{"compound": "phosphorus at the Σ13 (431)[1̄11] symmetric tilt boundary of face-centered cubic Cu", "system": "most stable interstitial site, one solute atom per 0.98 nm²", "method": "DFT-r2SCAN", "remark": "this method missed its lab check", "impurity segregation energy with respect to the substitutional position in bulk Cu (negative = attractive) [eV]": -0.64}